DFT results

Within rMS-RPBEl, a neutral La-on-In antisite in MgLaZn2In (space group I-4m2) (25-atom cell) is found to have a N(E) within ~0.4 eV of EF of 0.522 states/eV per atom. The neutral point defect Va_Ti (site 2 of 2) in Ti4C2AsSe (space group No. 187) (32-atom simulation cell) was studied in PBEsol, where its N(E) within ~0.4 eV of EF equals 0.468 states/eV per atom.